DFT results

| crystal | space group | system | method | remark | result | lab value |
|---|---|---|---|---|---|---|
| Sr<sub>2</sub>Pt | Pnma, no. 62 | - | r²SCAN | - | width of the hyperbolic energy window 0.00 eV; chroma 33; color coordinate L* 79; a* -5; color coordinate b* 32; minimum plasma energy over polarizations 1.89 eV | - |
| Ca<sub>2</sub>AgPI<sub>2</sub> | P6<sub>3</sub>/mmc, no. 194 | - | r2SCAN+rVV10 | - | net magnetization 0.00 Bohr magnetons per atom | - |
| Ca3B2N3 | Cmmm | - | r²SCAN | - | maximum magnetic moment on an individual atom 0.27 μB; saturation magnetisation μ_0M_s 0.00 T; magnitude of the spin polarisation P at the Fermi energy 0.0 %; energy of the lowest non-ferromagnetic order relative to the ferromagnetic state -10 meV per magnetic atom | - |
| ZrSiTe | P4/nmm | - | GGA-PBEsol | - | calculated density 6.58 g/cm3; DOS(E<sub>F</sub>) 0.10 per eV per atom | density 6.309 g/cm³ (tetragonal, X-ray density from lattice parameters) |
| K3Ag3N2 | R-3m | - | r²SCAN | - | net magnetization 0.00 Bohr magnetons per atom | - |
| SrAlGeH | P3m1, no. 156 | temperature: 300, doping: 19 | scattering in proportion to the density of states in r2SCAN | - | n-type Seebeck coefficient S (10¹⁹ cm⁻³, 300 K, DOS-proportional scattering) -318 μV K⁻¹; S (p = 10¹⁹ cm⁻³, T = 300 K, 1/τ ∝ DOS) 226 μV K⁻¹ | - |
| marcasite-type FeSe2 | Pnnm | - | r2SCAN+rVV10 | - | net magnetization 0.00 Bohr magnetons per atom | - |
| CaNi2B2 | I4/mmm | - | r2SCAN+rVV10 | the magnetic order is undecided | maximum magnetic moment on an individual atom 0.19 μB; saturation magnetisation μ_0M_s 0.08 T; magnitude of the spin polarisation P at the Fermi energy 16 %; energy of the lowest non-ferromagnetic order relative to the ferromagnetic state 0.0 meV per magnetic atom | - |
| Na<sub>2</sub>LiAlF<sub>6</sub> | Ibca, no. 73 | - | r2SCAN+rVV10 | - | calculated density 2.83 g/cm3; decomposition energy (negative if stable) 65 meV atom⁻¹; cohesive energy (E<sub>coh</sub>) 4.70 eV per atom | - |
| Ta2Ni3S8 | Pbam | - | HSE | - | computed bandgap 1.09 eV | - |
| sodium metatantalate (NaTaO<sub>3</sub>) | R3c, no. 161 | - | r²SCAN | - | ion-clamped dielectric constant 4.60; lowest zone-center optical phonon frequency 78 cm-1; highest zone-centre phonon wavenumber with the longitudinal-optical (LO) correction 953 cm-1; mean infrared-active phonon frequency 108 cm-1 | - |
| NaIrHgH<sub>6</sub> | F-43m, no. 216 | - | r²SCAN | - | formation energy from the elements -0.10 eV per atom | - |